r2SCAN run on ordered LaIn0.5Al0.5H6 (space group R-3) finished: formation energy per atom = -0.3 eV per atom
vdW-DF-cx run on NbO2Br (space group Ama2) finished: formation energy per atom = -2.2 eV per atom
r2SCAN+D4 run on Al2ZrTe4Cl2 (space group P-3m1) finished: formation energy per atom = -1.1 eV per atom
r2SCAN run on LaNi2Ge (space group R-3m) finished: formation energy per atom = -0.6 eV per atom
r2SCAN run on Ba5Cd2Ga3Pb (space group P-6m2) finished: formation energy per atom = -0.5 eV per atom
r2SCAN+rVV10 run on Li3Cu2Si (space group P-3m1) finished: formation energy per atom = -0.1 eV per atom
r2SCAN run on SrPtAl2Si (space group I4mm) finished: formation energy per atom = -0.8 eV per atom
HSE06 run on SrCdSn2O6 (space group R3) finished: formation energy per atom = -1.8 eV per atom
r2SCAN run on ScHfAl (space group P6_3/mmc) finished: formation energy per atom = -0.3 eV per atom
r2SCAN run on HoTaB4 (space group P6/mmm) finished: formation energy per atom = -0.8 eV per atom
r2SCAN run on CsTl2F3 (space group I4/mmm) finished: formation energy per atom = -2.2 eV per atom
r2SCAN+rVV10 run on PdAs3 (space group Im-3) finished: formation energy per atom = -0.2 eV per atom
r2SCAN run on PbMgF6 (space group R-3) finished: formation energy per atom = -2.8 eV per atom
r2SCAN+rVV10 run on Cs2(NH2)F (space group Cm) finished: formation energy per atom = -1.2 eV per atom
r2SCAN run on HgInPb (space group P3m1) finished: formation energy per atom = 0.0 eV per atom
HSE06 run on CuSi2P3 (space group Cc) finished: formation energy per atom = -0.3 eV per atom